Simulation summary

Within r²SCAN with a full core hole, an O atom (neighbours Ga at 1.84 Å (which has 4 O), Ga at 1.97 Å (4 O), In at 2.20 Å (5 O), In at 2.29 Å (6 O)) in amorphous In-Ga-Zn-O (In:Ga:Zn = 2:3:1) (melt-quench model no. 6, without defects, 1 eV smearing, energy calibration from the experimental ZnO peak position) (remark: such values missed their lab check; a learned potential made the glass) is found to have an O K-edge onset energy (σ = 0.25 Mb) of 532.77 eV, a centroid energy of the O K-edge absorption spectrum between 528 and 548 eV of 538.53 eV, an O K-edge XAS peak position (1st of 3 peaks) of 534.3 eV, an E_peak (O K-edge XAS, 2nd of 3 peaks) of 537.0 eV and an E_peak (O K-edge absorption, peak 3 of 3) of 542.9 eV.
Within r²SCAN with half a core hole, an O atom (neighbours Ga at 1.83 Å (which has 5 O), Zn at 1.90 Å (4 O), Zn at 1.91 Å (4 O)) in amorphous InGaZnO4 of low density (5.53 g/cm³) (defect-free, quenched sample 7, 1 eV broadening, energy scale calibrated to ZnO's measured peak) (remark: such values missed their lab check; a learned potential made the glass) is found to have an O K-edge onset energy (σ = 0.25 Mb) of 532.32 eV, a centroid energy of the O K-edge absorption spectrum between 528 and 548 eV of 539.17 eV, an O K-edge XAS peak position (1st of 3 peaks) of 534.8 eV, an E_peak (O K-edge XAS, 2nd of 3 peaks) of 536.6 eV and an E_peak (O K-edge absorption, peak 3 of 3) of 541.5 eV.
An O atom (neighbours Zn at 1.87 Å (which has 4 O), Zn at 1.99 Å (4 O), Zn at 2.00 Å (4 O), Zn at 2.28 Å (5 O)) in amorphous GaZnO_x (Ga/Zn = 1/1) (melt-quench model no. 4, without defects, 1 eV smearing, energy calibration from the experimental ZnO peak position) was studied in r²SCAN with a full core hole (remark: such values missed their lab check; a learned potential made the glass), where its O K-edge onset energy (σ = 0.25 Mb) equals 531.77 eV, its centroid energy of the O K-edge absorption spectrum between 528 and 548 eV equals 538.27 eV, its O K-edge XAS peak position (1st of 2 peaks) equals 533.8 eV and its E_peak (O K-edge XAS, 2nd of 2 peaks) equals 535.9 eV.
Within r²SCAN with a full core hole, an O atom (of a hydroxyl; neighbours In at 2.13 Å (which has 6 O), In at 2.29 Å (5 O), In at 2.36 Å (6 O); H at 0.968 Å; 0.97 Å from the defect) at interstitial H (charge +1; as a hydroxyl; nearest metals In at 2.5 Å, In at 2.6 Å, In at 2.7 Å, In at 2.8 Å and In at 3.2 Å) in amorphous InZnO_x (In/Zn = 5/1) (smeared by 1 eV, energy axis anchored to the peak position measured for ZnO) (remark: such values missed their lab check; a learned potential made the glass) is found to have an O K-edge onset energy (σ = 0.25 Mb) of 533.06 eV, a centroid energy of the O K-edge absorption spectrum between 528 and 548 eV of 539.46 eV, an O K-edge XAS peak position (1st of 2 peaks) of 535.2 eV and an E_peak (O K-edge XAS, 2nd of 2 peaks) of 541.2 eV.
An O atom (neighbours Ga at 1.81 Å (which has 4 O), Zn at 1.94 Å (4 O), In at 2.01 Å (5 O)) in amorphous In-Ga-Zn-O (In:Ga:Zn = 1:4:1) (melt-quench model no. 3, without defects, 1 eV smearing, energy calibration from the experimental ZnO peak position) was studied in r²SCAN with a full core hole (remark: such values missed their lab check; a learned potential made the glass), where its O K-edge onset energy (σ = 0.25 Mb) equals 531.99 eV, its centroid energy of the O K-edge absorption spectrum between 528 and 548 eV equals 538.78 eV, its O K-edge XAS peak position (1st of 2 peaks) equals 535.9 eV and its E_peak (O K-edge XAS, 2nd of 2 peaks) equals 538.4 eV.
Within r²SCAN with half a core hole, an O atom (neighbours Ga at 1.85 Å (which has 5 O), Ga at 2.04 Å (5 O), Zn at 2.05 Å (5 O), In at 2.15 Å (6 O)) in amorphous In-Ga-Zn oxide (In:Ga:Zn = 3:2:1) (defect-free, quenched sample 4, 1 eV broadening, energy scale calibrated to ZnO's measured peak) (remark: such values missed their lab check; a learned potential made the glass) is found to have an O K-edge onset energy (σ = 0.25 Mb) of 532.84 eV, a centroid energy of the O K-edge absorption spectrum between 528 and 548 eV of 539.26 eV, an O K-edge XAS peak position (1st of 3 peaks) of 535.1 eV, an E_peak (O K-edge XAS, 2nd of 3 peaks) of 537.5 eV and an E_peak (O K-edge absorption, peak 3 of 3) of 540.2 eV.
Within r²SCAN with half a core hole, an O atom (neighbours Ga at 1.87 Å (which has 4 O), Ga at 1.90 Å (4 O), Ga at 1.92 Å (4 O)) in amorphous GaZnO_x (Ga/Zn = 1/5) (melt-quench model no. 7, without defects, 1 eV smearing, energy calibration from the experimental ZnO peak position) (remark: such values missed their lab check; a learned potential made the glass) is found to have an O K-edge onset energy (σ = 0.25 Mb) of 532.81 eV, a centroid energy of the O K-edge absorption spectrum between 528 and 548 eV of 539.23 eV, an O K-edge XAS peak position (1st of 3 peaks) of 536.7 eV, an E_peak (O K-edge XAS, 2nd of 3 peaks) of 539.8 eV and an E_peak (O K-edge absorption, peak 3 of 3) of 543.8 eV.
Within r²SCAN with half a core hole, an O atom (neighbours Zn at 1.97 Å (which has 4 O), Zn at 1.99 Å (4 O), In at 2.14 Å (6 O), In at 2.21 Å (5 O)) in amorphous In-Ga-Zn-O (In:Ga:Zn = 3:1:2) (melt-quench model no. 5, without defects, 1 eV smearing, energy calibration from the experimental ZnO peak position) (remark: such values missed their lab check; a learned potential made the glass) is found to have an O K-edge onset energy (σ = 0.25 Mb) of 532.10 eV, a centroid energy of the O K-edge absorption spectrum between 528 and 548 eV of 538.51 eV, an O K-edge XAS peak position (1st of 2 peaks) of 534.0 eV and an E_peak (O K-edge XAS, 2nd of 2 peaks) of 537.8 eV.